| compound | case | theory | remark | result |
|---|---|---|---|---|
| a-SiO2 with 4.1 OH/nm² | reaction O-H* + (O)2AlCl* → (O)3Al* + HCl (later ligand exchange; following O-H* + AlCl3 → O-AlCl2* + HCl and then O-H* + O-AlCl2* → (O)2AlCl* + HCl; the grafted Al is bonded to two O and one OH of the surface), 1.45 nm² slab cell | ωB97M-V//r2SCAN+rVV10 | r2SCAN+rVV10 missed its lab check on barriers; one patch of a glass that a learned potential made | activation barrier 1.06 eV; reverse activation energy from the adsorbed products 0.03 eV; energetic span of the reaction path, desorption included (largest rise from any state to a later one) 1.44 eV |
| otherwise H-terminated Si(001)-(2×1) | reaction AsH3(g) → AsH2* + H* (dissociative adsorption; AsH2 goes to the Si atom and H to the Ge atom) at the two atoms of one dimer (bare Si and bare Ge), 2.36 nm² slab cell | ωB97M-V//r2SCAN+rVV10 with a CCSD(T) cluster correction | r2SCAN+rVV10 missed its lab check on barriers | activation energy from the adsorbed state 0.71 eV; transition-state energy relative to the separated reactants -0.18 eV; reverse activation barrier Ea(rev) 2.15 eV |